Computed values

compound, case, functional, remark, free-surface segregation energy from a substitutional site in bulk Cu (negative if bound) (solute left where the cleavage finds it) [eV]
F solute at the Σ9(114)[1-10] STGB in fcc Cu, one impurity atom per 1.08 nm², r2SCAN, not checked against measurements, -2.32